r2SCAN run on cubic La2O3 (Ia-3), Mg substituting for La, on the 8a site with 6 O neighbours at a mean 2.45 Å finished: distance from the Mg atom to its nearest neighbour, O (charge +2) = 2.00 Å, displacement of the Mg atom from the lattice site (charge +2) = 0.62 Å, distance from the Mg atom to its nearest neighbour, O (charge +1) = 2.06 Å, displacement of the Mg atom from the lattice site (charge +1) = 0.52 Å, distance from the Mg atom to its nearest neighbour, O (charge -1) = 2.11 Å, displacement of the Mg atom from the lattice site (charge -1) = 0.34 Å
HSE06 run on bixbyite In2O3 (Ia-3), Mg substituting for In, on the 24d site with 6 O neighbours at a mean 2.19 Å finished: distance from the Mg atom to its nearest neighbour, O (charge +1) = 2.07 Å, displacement of the Mg atom from the lattice site (charge +1) = 0.22 Å, distance from the Mg atom to its nearest neighbour, O (charge -1) = 2.09 Å, displacement of the Mg atom from the lattice site (charge -1) = 0.01 Å